{"compound": "BiSbTe3", "space_group": "R3m", "system": "freestanding sheet, N = 2 layers", "method": "PBE+D3(BJ)", "remark": "doubtful", "electron affinity χ [eV]": 4.32}